First-principles data

Crystal, System, Functional, Remark, ΔE of dissociation at 0 K [eV]
the gas-phase dissociation SiH(OH)⁻ → Si(OH) + H⁻, -, ωB97M-V//ωB97X-D3(BJ), not checked against measurements, 2.63
gas-phase cleavage of CH2FCHF2⁺ into CHF2 and CH2F with charge retention on CH2F, "parent molecule: 1,1,2-trifluoroethane", ωB97M-V//ωB97X-D3(BJ), not checked against measurements, 1.59
SnH2(NH2)2⁺ → SnH2(NH2)⁺ + NH2 (gas phase), -, ωB97M-V//ωB97X-D3(BJ), not checked against measurements, 1.51
fragmentation of gaseous PS⁺ to P⁺ and neutral S, -, ωB97M-V//ωB97X-D3(BJ), not checked against measurements, 7.03
fragmentation of gaseous VS⁺ to V⁺ and neutral S, -, ωB97M-V//ωB97X-D3(BJ), "not checked against measurements; unsure, as CCSD(T) disagrees; spin-contaminated", 3.18
gas-phase cleavage of Pt(C2H4)(CO)3⁺ into Pt(C2H4)(CO)2 and CO with charge retention on CO, -, ωB97M-V//ωB97X-D3(BJ), not checked against measurements, 6.63
loss of Br⁺ from gas-phase GeBr3I⁺ leaving neutral GeBr2I, -, ωB97M-V//ωB97X-D3(BJ), not checked against measurements, 4.92
Br atom loss from gas-phase HfBr2⁻ to give HfBr⁻, -, ωB97M-V//ωB97X-D3(BJ), not checked against measurements, 5.33
the gas-phase dissociation Mo(CO)5(PH3)⁻ → Mo(CO)5⁻ + PH3, -, ωB97M-V//ωB97X-D3(BJ), not checked against measurements; the ion is at best metastable, -0.10
the gas-phase dissociation FeF2(CO)3⁺ → FeF(CO)3⁺ + F, -, ωB97M-V//ωB97X-D3(BJ), not checked against measurements; a ground state's spin is unsure, 2.74
H⁻ formation from gas-phase AsHCl2⁻ by neutral loss of AsCl2, -, ωB97M-V//ωB97X-D3(BJ), not checked against measurements, 3.69
gas-phase dissociation CH2tBu⁺ (rearranged) → Me2C=CH2⁺ + CH3, parent molecule: neopentyl radical, ωB97M-V//ωB97X-D3(BJ), not checked against measurements, 3.39